Computed values

Compound, Space group, Functional, Atomic volume [A^3/atom]
TaNbN2, P321, PBEsol, 11.2
cubic perovskite CaNbO3, No. 221, r2SCAN, 12.8